Calculated properties

Compound & Symmetry & System & Theory & Remark & Calculated band gap [eV] \\
\hline
Co2VW2Si4 & P3m1 & - & DFT-HSE06 & - & 0.0 \\
Fe5Zn2Si & Cmmm & - & DFT-r2SCAN & not the ground state & 0.0 \\
CdHgZn3Se5 & R3m & - & DFT-HSE06 & - & 1.1 \\
MoNbSe4 & P-3m1 & - & HSE06+D3(BJ) & - & 0.0 \\
MgCd3Te4 & P-4m2 & - & TASK & - & 2.5 \\
SrScAgTe3 & P21/m & - & rSCAN & - & 0.6 \\
diiron carbide & I4/mcm & at a pressure of 4 GPa & DFT-r2SCAN & - & 0.0 \\
KZnSbBr2Cl4 & C2 & - & DFT-HSE06 & - & 4.0 \\
Ag2Al & Pmmn & - & HSEsol & - & 0.0 \\
calcium carbodiimide & P6_3/mmc & - & DFT-HSE06 & - & 4.8 \\
CuCo2Ti3 & P4/mmm & [001]–[100] shear strain: +1.5% & rMS-RPBEl & - & 0.0 \\
MnFrAs & P4/nmm & - & SCAN0 & - & 1.0 \\